Compound, Symmetry, Method, Density of states at the Fermi level [per eV per atom]
ThPt₂, "I4/mmm, tetragonal", r2SCAN, 0.29
Ir₂VIn, "P4/mmm, tetragonal", r2SCAN, 0.44
NbSbTe₄, "Cmc2₁, orthorhombic", r²SCAN+rVV10, 0.22
La₂Rh₂Sn, "C2/c, monoclinic", r2SCAN, 0.68
In₂CrF₄, "I4/mmm, tetragonal", r²SCAN+U, 0.19
Mg₆Ag₃Ga, "P2₁/m, monoclinic", r2SCAN, 0.27
HfRu₂Zn, "P4/mmm, tetragonal", r2SCAN, 0.77
CuPd4Se8, F-43m, r2SCAN, 0.39
Ta₄SiC₂, "Cmcm, orthorhombic", r2SCAN, 0.30
LaScZn₂In₂, "P3m1, trigonal", r2SCAN, 0.21
Zr₆Au₅In, "Immm, orthorhombic", r2SCAN, 0.80
MgRh₆Sb₄, "P-6m2, hexagonal", r2SCAN, 0.48
YAgAs₂, "Pnma, orthorhombic", r2SCAN, 0.12
FeIr6Ga5, Immm, r2SCAN, 0.38
Ba₅Cu, "Cm, monoclinic", r2SCAN, 0.57
Mg₆InGa₃, "P2₁/m, monoclinic", r2SCAN, 0.36